crystal & symmetry & case & theory & E_vac − E_CBM [eV] & experiment \\
\hline
antimony(III) selenide & Pnma & 2D slab, number of layers: 2 & PBE+D3 & 4.24 & Sb2Se3 (Pnma): electron affinity 4.15 eV \\